DFT results

the aqueous cleavage of the Si-O bond of SiH3-OH by HF, 3 further explicit waters, etchant at 1 mol/L, associative path; ωB97M-V/C-PCM//B3LYP-D4 (remark: this method missed its lab check); Gibbs energy of the second intermediate relative to the separated reactants (adduct, 25 °C) 3.2 kJ/mol; Gibbs energy of the product complex relative to the separated reactants (25 °C) 14.2 kJ/mol
Si(NHSiH3)(NH2)2-NH2 + H2O reaction in aqueous solution (Si–N cleavage, silicon nitride cluster model), model with 3 extra explicit waters, reacting associatively in pure water; ωB97M-V/SMD//B3LYP-D4 (remark: this method missed its lab check); Gibbs energy of the second intermediate relative to the separated reactants (adduct, 25 °C) -4.9 kJ/mol; Gibbs energy of the second transition state relative to the separated reactants (Si-N breaks, 25 °C) -3.2 kJ/mol